Simulation summary

According to HSE06, AlCuTeS (Cc) has a theoretical least direct gap of 2.51 eV, a theoretical band gap with spin-orbit coupling of 2.45 eV, a density of 4.56 g/cm³ and an energy above competing phases of 43 meV/atom.
In experiments on BaHf0.5Ti0.5O3 (alloy, amorphous), the optical gap is 4.6 eV (film, spectroscopic ellipsometry). At the HSE06 level, TiHfBa2O6 (P4mm) shows a theoretical least direct gap of 4.09 eV and a theoretical band gap with spin-orbit coupling of 4.05 eV.
According to r²SCAN+rVV10, BeHg2Te3 (Cmc2_1) has a theoretical least direct gap of 0.81 eV.
At the HSE06 level, Mg2HgCdSe4 (I-4) shows a theoretical least direct gap of 2.09 eV and a theoretical band gap with spin-orbit coupling of 1.97 eV.
According to HSE06, Cd3CaS4 (P-43m) has a theoretical least direct gap of 2.73 eV and a theoretical band gap with spin-orbit coupling of 2.70 eV.
According to HSE06, SnZn2GeAs4 (I-4) has a theoretical least direct gap of 0.83 eV, a density of 5.35 g/cm³ and an energy above competing phases of 5 meV/atom.
According to HSEsol, Zn2Cd2TeSe3 (C2) has a theoretical least direct gap of 1.68 eV, a density of 5.68 g/cm³ and an energy above competing phases of 27 meV/atom.
According to HSE06, Ba3SeO6 (C2/m) has a theoretical least direct gap of 4.75 eV, a theoretical band gap with spin-orbit coupling of 4.63 eV, a density of 6.21 g/cm³ and an energy above competing phases of 26 meV/atom.